r²SCAN predicts that Cs3Ag3P2 (R-3m) has a density of 5.109 g/cm³, a mean distance to the nearest neighbour of 2.928 Å, a lattice constant a of 6.398 Å, a lattice constant c of 21.57 Å and a mean distance from the Ag site to its 2 nearest neighbours of 2.446 Å.
SevenNet-l3i5 (machine-learned potential) gives hexagonal Ag1 Si1 Y1 (P$\bar{6}$m2) a shear modulus (Hill average) of 39.01 GPa, a Young's modulus (Hill average) of 100.5 GPa, an elastic constant C11 of 163.1 GPa, an elastic constant C12 of 70.80 GPa, an elastic constant C13 of 55.77 GPa and an elastic constant C33 of 78.91 GPa.
PBEsol gives monoclinic Br1 Cl1 I1 Li3 (Cc) (-1.5% biaxial strain in the (100) plane) a static permittivity of 5.0.
PBEsol predicts that VTlF3 (Pm-3m) (remark: doubtful: two programs disagree under PBEsol) has a highest zone-centre vibration of the computed cell of 482.8 cm⁻¹.
SCAN gives orthorhombic Al1 Cu1 Pt1 Rh1 (Pmmm) (remark: doubtful: it includes the strain energy of another functional's geometry) an energy of formation of -0.74 eV/atom.
optPBE-vdW predicts that tetragonal Cu1 Fe1 Pd2 (P4/mmm) (+0.75% uniaxial strain along [001]) has a density of states within about 0.2 eV of the Fermi level of 0.711 states/eV per atom, a mean Fermi velocity of 4.267 10⁵ m/s, a spin polarisation near the Fermi level of -55.91 %, a largest spin moment on one atom of 3.004 μB, an energy relative to the unstrained cell of 0.079 meV/atom and a uniaxial stress, positive in tension of 0.462 GPa.
HSE06 predicts that hexagonal As1 Ca2 Si1 Zn2 (P$\bar{6}$m2) has a density of states within about 0.2 eV of the Fermi level of 0.447 states/eV per atom.
SOGGA predicts that cubic Al1 Mo1 Ta1 Ti1 (F$\bar{4}$3m) (remark: doubtful) has a mean Fermi velocity of 2.378 10⁵ m/s.